Computed values

| compound | system | functional | remark | adsorbed-product state energy with respect to the isolated reactants [eV] | net reaction energy with reactants and products at infinite separation [eV] | product desorption energy [eV] |
|---|---|---|---|---|---|---|
| amorphous HfO2 with 6.7 OH per nm² | reaction O-H* + SiMe2(nOct)(NMe2) → O-SiMe2(nOct)* + HNMe2 (SiMe2(nOct)(NMe2) = (dimethylamino)dimethyl(octyl)silane), 2.39 nm² cell | optB88-vdW//r2SCAN+rVV10 | not checked against measurements; one patch of a glass that a learned potential made | -2.08 | -1.33 | 0.75 |